First-principles data

We ran RPBE-D3//r2SCAN+rVV10 on AlMe3 adsorbed on bare β-Si3N4(0001) (molecular adsorption, coverage 0.67 nm⁻²) (remark: not checked against measurements; counts from the monomer, though the vapour can be largely dimers; the surface is metastable, as it has a lower form; at best metastable, as a reacted form is lower in r2SCAN+rVV10) and found that its adsorption energy (negative if bound) is -2.38 eV.